Crystal & Symmetry & System & Theory & Remark & Electron effective mass [m_e] \\
\hline
CsKTeSe & P3m1 & - & WC & - & 0.36 \\
FeSi$_2$ & Cmce & -1.5% isotropic strain within the (100) plane & r2SCAN meta-GGA & doubtful & 7.55 \\
C6H18AlCl3N2 & Pnma & -1% uniaxial strain along [100] & rVV10 & - & 1.32 \\
C$_2$HgN$_2$Se$_2$ & C2/m & - & r2SCAN+D4 & - & 0.71 \\
ScHI$_2$ & R3m & - & rVV10 & - & 1.05 \\
NaLiZnO$_2$ & P3m1 & -3.6% [0001] uniaxial strain & HSEsol & - & 0.32 \\
Mg2PN3 & Cmc21 & +1.2% biaxial strain in the (100) plane & SCAN & - & 0.39 \\
C$_{14}$H$_{12}$Br$_4$ & P$\bar{1}$ & pressure: 0.5 GPa & r2SCAN+D3(BJ) & - & 0.97 \\
Ag$_2$AlGaTe$_4$ & Pc & - & r2SCAN meta-GGA & - & 0.11 \\
BeCd3TeS3 & Amm2 & - & BEEF-vdW & - & 0.15 \\
Y$_6$WO$_{12}$ & R$\bar{3}$ & -1% [0001] uniaxial strain & r2SCAN meta-GGA & doubtful & 6.24 \\
LaY4AlO9 & Cm & - & SCAN & doubtful & 0.86 \\
Cs6AgAuS2 & P-6m2 & - & TM & - & 0.57 \\
Ba2TlPCl2 & P-6m2 & +4.5% biaxial strain in the (0001) plane & MS2 & - & 0.39 \\
RbClF6 & R-3m & - & BEEF-vdW & doubtful & 2.17 \\
ordered BaI$_{1.5}$Br$_{0.5}$ & P$\bar{3}$m1 & - & MN12-SX & - & 0.41 \\
Mg$_2$Zn$_2$SSe$_3$ & R3m & - & r2SCAN meta-GGA & - & 0.19 \\
BaNiO2 & Cmcm & +2.4% biaxial strain in the (100) plane, other dimensions held & AK13 & doubtful & 2.30 \\
Mg$_6$Te$_5$Se & C2/m & [010] axis strained by -3.6%, remaining dimensions unchanged & WC & - & 0.22 \\
Pb$_3$ZnSe$_3$Te & Pmm2 & - & WC & doubtful: the gap is so narrow that the bands may be inverted & 0.43 \\
Ba2Zn2PAsO & Cm & - & HSE06 hybrid DFT & - & 0.30 \\
Pb$_3$SnTi$_2$O$_9$ & Pm & - & revTPSS & doubtful & 3.15 \\
MgPbP$_2$ & I$\bar{4}$2d & - & HSE06 hybrid DFT & - & 0.11 \\
Bi$_4$Sb$_2$Se$_3$ & P$\bar{3}$m1 & - & GLLB-SC & - & 0.11 \\